Compound, Space group, System, Method, Remark, Result, measured
Li8Ge2SO7, Pm, -, rSCAN, -, electron band mass 0.57 m_0, -
GeSi₂N₄, Pm, "neutral N vacancy (V_N) (site 7 of 8), 28-atom supercell, referenced to the pure elements", MACE-MPA-0 (machine-learned potential), -, defect formation energy 1.94 eV, -
Al2AsSb, R3m, "(11-20) surface, 12.6 Å film", DFT (PBEsol), -, surface energy σ 0.63 J/m^2, -
TaMo(010) surface, Cmmm, film thickness 7.0 Å, MACE-MPA-0 (machine-learned potential), -, surface energy σ 2.72 J/m^2, -
TaNbCo₃Cu₃, P6̄m2, "Mn incorporated on the Cu sublattice (Mn_Cu), 16.7% Mn-doped", DFT (r2SCAN), -, DOS within ~0.4 eV of EF 0.618 states/eV per atom, -
germanium carbide (GeC), Imm2, "neutral H in an interstitial position (Hᵢ), Ge-rich limit, 30-atom supercell", DFT (PBEsol), doubtful: it includes the strain energy of another functional's geometry, defect formation energy -0.20 eV, -
InB₂Sb₃(100) surface, Imm2, film thickness 7.9 Å, DFT (PBE), -, ionization energy 4.57 eV, -
Bi₂Sb₂Se₃Te₃, Pm, "ultrathin sheet, 2L", HSE06+D3(BJ), doubtful, electron affinity 4.66 eV, -
SnPb₃Se₂Te₂(100) surface, C2/m, film thickness 21.6 Å, DFT (PBEsol), -, electron affinity 3.71 eV, -
HgZnTe₂(112̄0) surface, R3m, film thickness 8.9 Å, HSEsol, -, electron affinity 3.81 eV, -
MoGeSi, I4mm, "neutral Mo vacancy (V_Mo), 27-atom supercell", DFT (PBEsol), -, average outward displacement of the defect's nearest neighbors -0.019 Å; maximum atomic displacement in the host lattice 0.098 Å, -
Ti4N4Cl3Br, Fmm2, "sheet, 2 layers", DFT (LDA), doubtful, ionization energy 6.71 eV, -
Ni₂GeSi(010) surface, Pmc2₁, film thickness 5.7 Å, RPBE, -, DOS within ~0.2 eV of EF 0.662 states/eV per atom, -
HfSnS₄, Pc, -, DFT (PBE), -, V/N 20.9 Å³ per atom, -
ε-tantalum nitride(101̄0) surface, P6̄2m, film thickness 10.6 Å, DFT (PBE), -, WF 3.83 eV, "TaN (phase not stated): work function = 4.3 eV (film, approximate, gate metal)"
MgCdZn2Sn2O8, Pm, -, DFT (PBE), -, excess enthalpy over a mechanical mixture of Pmc21 CdZnSnO₄ and Pmc21 MgZnSnO₄ 3.273 meV atom⁻¹, -
Mg₅ZnO₆(101̄0) surface, P31m, film thickness 14.9 Å, MACE-MPA-0+D3(BJ) (machine-learned potential), -, surface energy σ 1.70 J/m^2, -
K3NaSe2, P-4m2, -, B3LYP, -, computed band gap 3.26 eV, -
LiCuCl₂(112̄0) surface, P3m1, film thickness 3.9 Å, PBEsol+D3(BJ), doubtful: it includes the strain energy of another functional's geometry, surface energy σ 0.44 J/m^2, -
Zn₃AlGaO₆, Pm, -, DFT (PBE), -, V/N 11.2 Å³ per atom, -
Sn₃GeO₈, Immm, "neutral O vacancy (V_O) (site 3 of 3), 24-atom supercell", rSCAN, -, computed largest gap near EF 1.257 eV; computed ε(lowest unoccupied) − ε(highest occupied) 1.257 eV, -
Cu₄Al₃, C2/m, -, DFT (r2SCAN), -, DOS within ~0.2 eV of EF 0.231 states/eV per atom, -
SnGeSb2Te5, Cm, "(010) surface, 12.4 Å film", DFT (LDA), doubtful: it includes the strain energy of another functional's geometry, surface energy σ 0.33 J/m^2, -
Ba₂SrPt₃Sb₃, R32, -, DFT (r2SCAN), -, V/N 29.0 Å³ per atom, -
Zr₂NbC₂N, P3̄m1, "Mo incorporated on the Nb sublattice (Mo_Nb), site fraction 1/4", r2SCAN+SOC, -, substitution energy 1.41 eV, -
Sc₂CSe(112̄0) surface, R3̄m, film thickness 7.0 Å, DFT (PBE), -, avg. NN distance rNN 2.287 Å; slab thickness between the outermost nuclei 6.001 Å; minimum interatomic distance 2.118 Å, -
CsRbSnBrCl₅, Imm2, -, rev-vdW-DF2, doubtful: it includes the strain energy of another functional's geometry, excess enthalpy over a mechanical mixture of F4̄3m CsRbSnBr₆ and F4̄3m CsRbSnCl₆ 3.053 meV atom⁻¹, -
CdSbS₂Br(010) surface, C2/m, film thickness 5.9 Å, r2SCAN+D3(BJ), -, ionization energy 5.99 eV, -
AgCuAl2, Imm2, "(100) surface, 4.4 Å film", EAM (force field), -, surface energy σ 1.35 J/m^2, -
BiSb₃Se₆, R3m, "Br incorporated on the Se sublattice (Br_Se) (site 2 of 6), 4.17% Br-doped", PBE+D3(BJ), -, computed ε(lowest unoccupied) − ε(highest occupied) 0.000 eV, -
CdSnS₂, R3m, -, PBE+D3(BJ), -, V/N 26.9 Å³ per atom, -
MgZnGe2O6, R3, "neutral Zn-on-Ge antisite (site 2 of 2), 40-atom cell", DFT (LDA), -, total magnetic moment per cell 2 Bohr magnetons; largest local magnetic moment (spin contribution) 0.202 Bohr magnetons, -